Within DFT (r2SCAN), CsRu$_{2}$O$_{8}$ (cesium ruthenium oxide) (#166) is found to have a spectral reflectance R(λ) at 450 nm of 21 %, a spectral reflectance R(λ) at 550 nm of 17 %, a spectral reflectance R(λ) at 633 nm of 15 % and a spectral reflectance R(λ) at 650 nm of 15 %.
BaPd$_{2}$Si (barium palladium silicide) (#166) was studied in DFT (r2SCAN), where its spectral reflectance R(λ) at 450 nm equals 44 %, its spectral reflectance R(λ) at 550 nm equals 48 %, its spectral reflectance R(λ) at 633 nm equals 53 % and its spectral reflectance R(λ) at 650 nm equals 55 %.
TiNbAuZn (Pmmm) was studied in DFT (r2SCAN), where its spectral reflectance R(λ) at 450 nm equals 48 %, its spectral reflectance R(λ) at 550 nm equals 50 %, its spectral reflectance R(λ) at 633 nm equals 54 % and its spectral reflectance R(λ) at 650 nm equals 55 %.
Cu$_{3}$Ag intermetallic (#63) was studied in DFT (r2SCAN), where its spectral reflectance R(λ) at 450 nm equals 56 %, its spectral reflectance R(λ) at 550 nm equals 67 %, its spectral reflectance R(λ) at 633 nm equals 76 % and its spectral reflectance R(λ) at 650 nm equals 79 %.
Within DFT (r2SCAN), CrB-type NiPr is found to have a spectral reflectance R(λ) at 450 nm of 59 %, a spectral reflectance R(λ) at 550 nm of 60 %, a spectral reflectance R(λ) at 633 nm of 58 % and a spectral reflectance R(λ) at 650 nm of 59 %.
Within DFT (r2SCAN), Ca$_{6}$In$_{5}$Ga intermetallic (#65) is found to have a spectral reflectance R(λ) at 450 nm of 57 %, a spectral reflectance R(λ) at 550 nm of 58 %, a spectral reflectance R(λ) at 633 nm of 70 % and a spectral reflectance R(λ) at 650 nm of 70 %.
La$_{2}$Ag$_{3}$In$_{4}$Al intermetallic (#115) was studied in DFT (r2SCAN), where its spectral reflectance R(λ) at 450 nm equals 50 %, its spectral reflectance R(λ) at 550 nm equals 52 %, its spectral reflectance R(λ) at 633 nm equals 54 % and its spectral reflectance R(λ) at 650 nm equals 55 %.
Within DFT (r2SCAN), Ba$_{2}$Pd$_{3}$P (barium palladium phosphide) (#25) is found to have a spectral reflectance R(λ) at 450 nm of 43 %, a spectral reflectance R(λ) at 550 nm of 47 %, a spectral reflectance R(λ) at 633 nm of 43 % and a spectral reflectance R(λ) at 650 nm of 42 %.